Formula & Symmetry & Theory & Result \\
\hline
tetragonal ordered Ga0.5Al0.5Sb & I-42d & DFT (r2SCAN) & directionally averaged hole effective mass (harmonic mean) 0.137 m₀; Voigt–Reuss–Hill shear modulus 33.56 GPa; isotropic Young's modulus in the Voigt–Reuss–Hill (VRH) scheme 83.71 GPa; relative energy E_rel (reference: P-4m2 structure) -3.15 meV per atom; Poisson's ratio (Hill) 0.247 \\
rhombohedral Ga2Zn2MgO6 & R3m & HISS & computed direct gap Eg,dir 4.249 eV \\
CdSbO2F & P21/m & DFT (LDA) & average electron effective mass 0.98 m₀ \\
LaSc3N4 & P-43m & DFT (r2SCAN) & formation enthalpy -1.70 eV/atom \\